Calculated properties

GaN (Zn knock-on, strain +2%) was studied in VASP (LDA), where its minimum incident electron energy to displace an atom equals 326 keV, its Frenkel energy equals 7.78 eV, its energy barrier to the displaced atom's return equals 0.514 eV and its defect-pair relaxation volume equals 12.8 Å^3.

Within VASP (LDA), InP (Tl knock-on, strain −1%) is found to have a minimum incident electron energy to displace an atom of 623 keV, a Frenkel energy of 4.81 eV, an energy barrier to the displaced atom's return of 0.390 eV and a defect-pair relaxation volume of -12.1 Å^3.